DFT results

Crystal  Case  Functional  Remark  I_IR per cell (E ⊥ surface) [km/mol]
hydroxylated (101) face of α-cristobalite SiO2 with 4.9 OH nm⁻² present as single silanols  band of the C-C stretch of CH2 bonded to C and Si (mixed with the C-C stretch of CH3 bonded to C; rock of CH3 bonded to C; one mode per cell) at the reacting site after the step O-H* + Si(nPr)Cl3 → O-Si(nPr)Cl2* + HCl, slab model with a cell area of 1.6 nm²  rev-vdW-DF2  not checked against measurements; the product may have lower forms  0.1